Relaxed structures from a DFT study of Sn on Si's site at the Si core of the 90° Shockley partial in SiC (F-43m)

They can include metastable forms and reference structures, such as a clean host or a free molecule. Learned potentials proposed many of the starting structures, and made any amorphous part.

The defect in the dipole's cell (C288Si287Sn, charge +1, net moment 1 μB), relaxed in r2SCAN:
576
Lattice="15.0888 -15.1411 0.0158 16.9147 15.1411 -0.0209 0 0 12.3218" pbc="T T T"
Si 17.457 -12.285 0.014
C 12.056 -10.418 0.012
C 17.396 -10.398 0.009
Si 13.838 -9.781 0.011
C 8.444 -7.885 0.018
C 13.826 -7.885 0.007
Si 15.61 -7.255 0.006
C 15.647 -5.364 0.004
C 20.927 -5.377 0.005
Si 22.7 -4.782 0.021
Si 6.598 -4.698 0.013
Si 17.435 -4.733 0.002
C 22.753 -2.898 0.023
C 27.843 -2.915 0.007
C 6.526 -2.804 0.012
Si 2.852 -2.2 0.006
C 2.615 -0.31 0.034
Si 0.808 0.322 0.005
Si 6.051 0.361 0.024
C 16.281 2.213 -0.006
C 27.269 2.157 0.006
Si 29.045 2.827 -0.005
Si 12.833 2.908 -0.004
C 18.154 4.734 -0.001
C 23.549 4.681 0.029
C 12.87 4.771 0.003
Si 25.352 5.327 0.006
Si 14.632 5.383 0.001
Si 19.951 5.354 0.004
C 9.339 7.25 -0.005
C 14.635 7.258 0.005
C 19.965 7.252 0.003
Si 11.104 7.859 0.018
Si 16.399 7.889 -0.001
Si 21.755 7.884 0.008
C 11.08 9.719 0.046
C 16.358 9.774 -0.005
C 21.728 9.788 -0.001
Si 12.825 10.358 0.005
Si 18.119 10.407 -0.008
C 18.016 12.296 -0.018
Si 14.467 12.908 -0.017
Si 10.926 0.515 0.127
Si 23.545 2.755 0.065
Si 24.523 -2.321 0.17
C 25.057 -0.498 0.606
Si 8.829 0.559 1.145
C 9.494 -2.773 1.305
C 26.59 -0.492 1.317
C 13.054 -12.937 1.548
C 20.032 -10.367 1.532
Si 16.506 -9.771 1.549
C 11.132 -7.89 1.548
C 16.493 -7.885 1.546
C 21.775 -7.875 1.537
Si 12.932 -7.257 1.548
Si 23.545 -7.286 1.549
Si 18.262 -7.249 1.544
C 12.969 -5.354 1.546
C 18.293 -5.368 1.543
Si 20.067 -4.75 1.544
Si 9.384 -4.679 1.486
Si 14.775 -4.731 1.545
C 20.15 -2.867 1.538
C 3.782 -2.824 1.544
C 14.883 -2.836 1.544
Si 11.363 -2.156 1.499
Si 16.701 -2.204 1.537
C 22.171 -0.38 1.488
C 16.939 -0.317 1.522
Si 13.512 0.334 1.547
Si 18.765 0.312 1.496
Si 30.174 0.311 1.513
C 3.262 2.227 1.536
C 13.654 2.225 1.536
C 18.961 2.2 1.526
C 8.454 2.359 1.452
Si 20.797 2.804 1.532
Si 4.982 2.905 1.517
Si 15.432 2.854 1.537
Si 10.211 2.97 1.517
C 15.496 4.739 1.54
C 20.846 4.708 1.543
C 26.245 4.665 1.54
C 10.223 4.811 1.536
Si 6.694 5.413 1.506
Si 11.994 5.393 1.542
Si 17.276 5.368 1.539
C 17.286 7.258 1.54
Si 13.748 7.878 1.546
Si 19.065 7.885 1.541
C 13.711 9.753 1.548
C 19.028 9.781 1.536
Si 15.459 10.396 1.536
Si 20.803 10.418 1.534
C 15.366 12.281 1.524
Si 17.102 12.929 1.524
C 16.89 14.821 1.522
Si 14.815 -12.296 1.552
C 14.74 -10.407 1.55
Si 11.133 -9.808 1.554
Si 7.545 -7.235 1.56
C 23.541 -5.441 1.558
C 7.548 -5.295 1.551
Si 25.291 -4.834 1.624
Si 21.925 -2.27 1.552
Si 26.964 -2.327 1.555
Si 5.544 -2.165 1.553
C 5.333 -0.268 1.617
C 11.768 -0.294 1.574
Si 3.475 0.343 1.567
Si 26.27 2.726 1.553
Si 22.655 5.325 1.568
C 22.666 7.249 1.551
C 11.989 7.251 1.555
C 25.262 -2.992 1.715
C 24.385 2.108 1.657
Si 23.92 0.233 1.869
C 9.144 -0.101 2.885
Sn 8.5 -2.118 3.032
C 29.279 -0.336 3.012
Si 21.342 0.27 3.018
Si 27.401 0.265 2.964
Si 7.577 2.968 3.006
C 7.579 4.815 3.041
C 15.718 -12.928 3.092
Si 17.465 -12.286 3.094
C 12.053 -10.425 3.09
C 17.397 -10.403 3.088
Si 13.835 -9.784 3.089
Si 19.149 -9.758 3.081
C 8.443 -7.885 3.098
C 13.825 -7.888 3.087
C 19.133 -7.887 3.082
Si 15.609 -7.257 3.085
Si 20.894 -7.268 3.08
Si 10.238 -7.235 3.085
C 15.647 -5.366 3.083
C 20.903 -5.413 3.084
C 10.258 -5.3 3.073
Si 22.669 -4.841 3.091
Si 6.603 -4.686 3.097
Si 12.083 -4.708 3.085
Si 17.433 -4.735 3.082
C 22.676 -3.017 3.088
C 27.846 -2.901 3.103
C 6.424 -2.765 3.102
C 12.163 -2.805 3.091
C 17.537 -2.847 3.078
Si 2.849 -2.203 3.093
Si 14.029 -2.192 3.086
Si 19.328 -2.222 3.076
C 2.631 -0.309 3.096
C 14.302 -0.307 3.103
C 19.547 -0.334 3.055
Si 0.822 0.323 3.076
Si 16.112 0.326 3.081
Si 10.91 0.389 3.072
C 16.286 2.212 3.076
C 21.659 2.157 3.096
C 27.245 2.163 3.066
C 5.83 2.345 3.068
C 11.036 2.268 3.056
Si 18.089 2.841 3.072
Si 29.034 2.817 3.062
Si 12.804 2.875 3.069
C 12.853 4.748 3.081
C 18.156 4.732 3.078
C 23.546 4.68 3.13
Si 25.353 5.325 3.088
Si 9.343 5.413 3.07
Si 14.623 5.371 3.079
Si 19.953 5.351 3.082
C 14.629 7.249 3.084
C 9.338 7.261 3.081
C 19.967 7.253 3.081
Si 11.107 7.854 3.1
Si 16.394 7.884 3.08
Si 21.757 7.886 3.087
C 11.089 9.704 3.129
C 16.355 9.77 3.077
C 21.731 9.796 3.078
Si 12.825 10.361 3.094
Si 18.116 10.403 3.075
C 18.014 12.293 3.067
Si 14.462 12.917 3.057
Si 6.014 0.493 3.214
Si 23.534 2.756 3.186
Si 24.356 -2.345 3.267
C 23.844 -0.512 3.731
Si 8.128 0.567 4.245
C 22.305 -0.5 4.404
C 26.734 -0.38 4.548
C 13.04 -12.94 4.624
Si 14.809 -12.301 4.629
C 14.736 -10.411 4.63
C 20.032 -10.363 4.63
Si 11.151 -9.785 4.63
Si 16.504 -9.774 4.628
C 11.142 -7.877 4.625
C 16.49 -7.888 4.626
C 21.777 -7.874 4.621
Si 12.937 -7.252 4.625
Si 18.259 -7.254 4.622
Si 23.546 -7.276 4.637
Si 7.543 -7.239 4.64
C 12.974 -5.353 4.622
C 18.288 -5.375 4.622
C 23.543 -5.424 4.644
C 7.547 -5.302 4.635
Si 20.061 -4.764 4.622
Si 14.778 -4.732 4.623
C 20.136 -2.891 4.619
C 3.769 -2.839 4.643
C 14.887 -2.84 4.622
Si 21.907 -2.326 4.61
Si 26.958 -2.271 4.632
Si 16.702 -2.205 4.619
C 16.938 -0.318 4.619
Si 13.462 0.346 4.637
Si 18.745 0.316 4.602
Si 30.152 0.309 4.572
C 3.26 2.228 4.625
C 13.637 2.226 4.618
C 18.949 2.205 4.616
C 8.434 2.357 4.557
Si 20.777 2.819 4.621
Si 26.34 2.805 4.638
Si 4.981 2.913 4.618
Si 10.193 2.924 4.583
Si 15.429 2.851 4.615
C 15.492 4.736 4.62
C 20.839 4.718 4.627
C 26.28 4.71 4.623
C 10.216 4.78 4.607
Si 6.697 5.411 4.594
Si 11.985 5.381 4.621
Si 17.275 5.365 4.619
C 11.986 7.241 4.637
C 17.285 7.254 4.62
C 22.662 7.255 4.632
Si 13.747 7.871 4.626
Si 19.064 7.881 4.621
C 13.713 9.743 4.628
C 19.025 9.774 4.617
Si 15.458 10.397 4.617
Si 20.799 10.41 4.62
C 15.364 12.286 4.604
Si 17.102 12.93 4.606
C 16.889 14.823 4.587
Si 25.3 -4.822 4.683
Si 9.381 -4.693 4.652
C 25.277 -2.972 4.739
Si 5.519 -2.168 4.654
Si 11.322 -2.172 4.669
C 5.187 -0.29 4.696
C 11.59 -0.273 4.677
Si 3.423 0.338 4.655
C 24.558 2.142 4.742
Si 22.647 5.337 4.651
C 9.484 -2.793 4.775
Si 24.988 0.259 4.954
C 7.9 -0.281 5.985
Si 21.515 0.26 6.047
Si 8.35 -2.164 6.15
C 19.634 -0.337 6.101
C 29.361 -0.34 6.128
Si 27.567 0.263 6.082
C 21.691 2.158 6.137
C 5.879 2.262 6.148
C 11.05 2.339 6.149
Si 7.584 2.958 6.104
C 7.577 4.803 6.133
Si 9.343 5.398 6.147
Si 14.467 12.908 6.145
C 15.712 -12.927 6.172
Si 17.459 -12.283 6.174
C 12.056 -10.418 6.172
C 17.397 -10.398 6.169
Si 13.838 -9.781 6.171
Si 19.147 -9.74 6.163
C 8.444 -7.886 6.18
C 13.825 -7.885 6.168
C 19.138 -7.869 6.163
Si 10.247 -7.258 6.174
Si 15.61 -7.256 6.166
Si 20.905 -7.249 6.161
C 10.282 -5.355 6.17
C 15.647 -5.365 6.165
C 20.927 -5.378 6.165
Si 22.7 -4.782 6.182
Si 6.601 -4.699 6.176
Si 12.098 -4.727 6.168
Si 17.435 -4.734 6.162
C 22.753 -2.898 6.183
C 27.842 -2.916 6.169
C 6.533 -2.796 6.172
C 12.215 -2.827 6.175
C 17.541 -2.845 6.159
Si 2.854 -2.2 6.184
Si 14.046 -2.204 6.168
Si 19.34 -2.22 6.151
C 2.618 -0.309 6.196
C 14.29 -0.314 6.164
Si 0.808 0.322 6.167
Si 16.098 0.325 6.152
Si 6.059 0.378 6.189
Si 10.969 0.509 6.241
C 16.277 2.212 6.157
C 27.269 2.157 6.167
Si 18.082 2.844 6.154
Si 23.545 2.755 6.227
Si 29.045 2.827 6.155
Si 12.826 2.902 6.155
C 18.152 4.734 6.161
C 23.549 4.68 6.191
C 12.859 4.763 6.163
Si 25.352 5.326 6.167
Si 14.628 5.379 6.161
Si 19.951 5.354 6.166
C 9.339 7.247 6.158
C 14.631 7.254 6.166
C 19.965 7.253 6.164
Si 11.103 7.857 6.179
Si 16.397 7.887 6.161
Si 21.755 7.885 6.169
C 11.08 9.717 6.208
C 16.357 9.773 6.158
C 21.73 9.791 6.16
Si 12.825 10.357 6.167
Si 18.119 10.407 6.157
C 18.017 12.297 6.154
Si 24.523 -2.321 6.33
C 25.057 -0.499 6.767
Si 8.747 0.526 7.414
C 26.59 -0.493 7.478
C 9.415 -2.747 7.647
C 22.172 -0.38 7.649
C 8.442 2.327 7.636
C 13.055 -12.937 7.708
Si 14.815 -12.297 7.712
C 14.74 -10.408 7.71
C 20.031 -10.364 7.692
Si 11.135 -9.813 7.716
Si 16.506 -9.772 7.709
C 11.136 -7.899 7.713
C 16.493 -7.886 7.706
C 21.774 -7.875 7.699
Si 12.934 -7.261 7.711
Si 23.545 -7.287 7.71
Si 7.545 -7.238 7.722
Si 18.262 -7.25 7.704
C 12.973 -5.358 7.711
C 18.294 -5.369 7.702
C 23.541 -5.442 7.719
C 7.551 -5.301 7.712
Si 20.068 -4.75 7.705
Si 9.372 -4.681 7.682
Si 14.779 -4.734 7.707
C 20.151 -2.867 7.698
C 3.824 -2.811 7.72
C 14.89 -2.839 7.709
Si 21.926 -2.27 7.713
Si 26.963 -2.328 7.716
Si 11.33 -2.172 7.69
Si 16.705 -2.206 7.699
Si 5.61 -2.147 7.736
C 11.701 -0.294 7.734
C 16.937 -0.318 7.685
Si 3.478 0.347 7.726
Si 13.494 0.342 7.707
Si 18.765 0.312 7.657
Si 30.173 0.311 7.673
C 3.264 2.23 7.696
C 13.639 2.224 7.697
C 18.961 2.2 7.687
Si 26.27 2.725 7.714
Si 20.797 2.805 7.694
Si 4.98 2.911 7.682
Si 15.427 2.854 7.698
Si 10.201 2.953 7.695
C 15.492 4.738 7.701
C 20.846 4.71 7.704
C 26.245 4.663 7.701
C 10.216 4.795 7.698
Si 22.655 5.327 7.729
Si 6.693 5.414 7.671
Si 11.988 5.385 7.705
Si 17.275 5.37 7.701
C 11.986 7.244 7.716
C 17.289 7.26 7.702
C 22.667 7.251 7.712
Si 13.746 7.875 7.708
Si 19.07 7.891 7.702
C 13.71 9.75 7.71
C 19.039 9.788 7.698
Si 15.458 10.395 7.699
Si 20.819 10.43 7.7
C 15.365 12.28 7.688
Si 17.101 12.929 7.689
C 16.888 14.821 7.681
Si 25.29 -4.835 7.786
C 5.35 -0.256 7.776
C 24.385 2.107 7.818
C 25.261 -2.993 7.875
Si 23.921 0.233 8.03
C 9.098 -0.278 9.086
Si 27.401 0.264 9.125
C 17.396 -10.402 9.249
Si 13.836 -9.787 9.25
Si 19.148 -9.757 9.243
C 13.828 -7.892 9.248
C 19.132 -7.886 9.243
Si 15.611 -7.259 9.246
Si 20.893 -7.266 9.24
Si 10.242 -7.244 9.248
C 15.651 -5.369 9.244
C 20.903 -5.412 9.244
C 10.264 -5.315 9.236
Si 12.087 -4.712 9.247
Si 17.436 -4.736 9.243
C 22.676 -3.016 9.249
C 17.542 -2.848 9.239
Si 14.03 -2.197 9.247
Si 19.331 -2.222 9.236
Si 8.6 -2.118 9.196
C 19.548 -0.334 9.215
C 29.278 -0.336 9.173
Si 0.822 0.323 9.233
Si 16.103 0.326 9.237
Si 21.343 0.27 9.178
C 11.015 2.242 9.224
C 16.283 2.213 9.234
C 27.245 2.162 9.227
C 5.823 2.355 9.233
Si 18.088 2.842 9.232
Si 29.034 2.815 9.223
Si 12.792 2.862 9.239
Si 7.572 2.965 9.192
C 12.845 4.738 9.243
C 18.158 4.736 9.238
C 7.578 4.811 9.205
Si 25.353 5.324 9.249
Si 9.341 5.408 9.235
Si 14.619 5.367 9.242
Si 19.957 5.358 9.243
C 14.627 7.246 9.245
C 9.337 7.257 9.242
C 19.976 7.264 9.241
Si 16.395 7.884 9.242
Si 21.771 7.903 9.248
C 16.357 9.771 9.238
C 21.762 9.829 9.239
Si 18.121 10.406 9.236
C 18.023 12.296 9.227
Si 14.46 12.917 9.218
C 15.717 -12.927 9.251
Si 17.464 -12.285 9.256
C 12.054 -10.429 9.251
C 8.444 -7.887 9.259
Si 22.669 -4.841 9.252
Si 6.652 -4.644 9.259
C 27.844 -2.902 9.263
C 12.171 -2.806 9.252
C 6.647 -2.67 9.258
Si 2.864 -2.199 9.253
C 2.628 -0.307 9.25
C 14.277 -0.309 9.259
Si 10.863 0.359 9.268
C 21.659 2.157 9.256
Si 23.534 2.756 9.347
C 23.547 4.681 9.29
Si 11.106 7.852 9.262
C 11.088 9.702 9.289
Si 12.824 10.36 9.255
Si 24.356 -2.345 9.428
Si 6.007 0.508 9.38
C 23.845 -0.512 9.892
Si 8.106 0.522 10.434
C 22.305 -0.5 10.565
C 26.734 -0.38 10.71
Si 30.152 0.308 10.733
C 8.44 2.33 10.715
C 16.889 14.823 10.746
C 13.04 -12.941 10.785
Si 14.809 -12.302 10.79
C 14.736 -10.412 10.791
C 20.029 -10.361 10.792
Si 11.153 -9.79 10.791
Si 16.504 -9.775 10.79
C 11.146 -7.885 10.783
C 16.49 -7.889 10.788
C 21.776 -7.871 10.78
Si 12.939 -7.255 10.785
Si 18.259 -7.254 10.784
Si 23.545 -7.276 10.797
Si 7.545 -7.237 10.8
C 12.979 -5.357 10.78
C 18.289 -5.375 10.784
C 23.543 -5.424 10.804
C 7.551 -5.303 10.797
Si 20.061 -4.763 10.783
Si 25.299 -4.822 10.844
Si 9.37 -4.676 10.782
Si 14.782 -4.733 10.782
C 20.137 -2.89 10.781
C 3.804 -2.832 10.787
C 14.895 -2.841 10.777
C 9.41 -2.742 10.761
Si 21.908 -2.326 10.772
Si 26.958 -2.271 10.793
Si 11.305 -2.159 10.807
Si 16.705 -2.205 10.777
Si 5.572 -2.149 10.794
C 5.168 -0.283 10.847
C 16.935 -0.318 10.773
Si 3.418 0.336 10.81
Si 13.441 0.343 10.806
Si 18.743 0.317 10.759
C 3.255 2.229 10.785
C 13.639 2.224 10.778
C 18.949 2.206 10.775
Si 15.427 2.85 10.776
Si 20.777 2.82 10.781
Si 26.34 2.805 10.799
Si 4.976 2.914 10.787
Si 10.197 2.915 10.763
C 15.493 4.736 10.78
C 20.839 4.72 10.788
C 26.281 4.709 10.784
C 10.215 4.775 10.769
Si 22.648 5.339 10.811
Si 6.694 5.414 10.755
Si 11.985 5.378 10.787
Si 17.276 5.366 10.779
C 11.986 7.24 10.798
C 17.288 7.256 10.781
C 22.664 7.258 10.793
Si 13.747 7.871 10.787
Si 19.069 7.886 10.782
C 13.713 9.743 10.788
C 19.034 9.78 10.776
Si 15.458 10.397 10.776
Si 20.812 10.42 10.777
C 15.364 12.286 10.762
Si 17.102 12.931 10.762
C 25.276 -2.972 10.9
C 11.582 -0.269 10.852
C 24.558 2.141 10.902
Si 24.989 0.259 11.115
C 7.83 -0.282 12.135
Si 8.335 -2.147 12.222
Si 21.514 0.261 12.207
Si 27.567 0.263 12.243
C 15.71 -12.928 12.333
Si 19.146 -9.741 12.325
C 19.138 -7.868 12.325
Si 10.247 -7.255 12.321
Si 20.905 -7.248 12.322
C 10.283 -5.351 12.301
Si 12.099 -4.723 12.318
C 12.221 -2.827 12.306
C 17.54 -2.844 12.32
Si 14.049 -2.2 12.315
Si 19.339 -2.219 12.312
C 14.302 -0.313 12.316
C 19.633 -0.337 12.26
C 29.362 -0.339 12.289
Si 16.099 0.325 12.308
C 21.69 2.158 12.298
C 5.877 2.257 12.308
C 11.081 2.359 12.31
Si 18.083 2.844 12.314
Si 7.583 2.958 12.261
C 7.575 4.807 12.285
Si 9.343 5.4 12.307
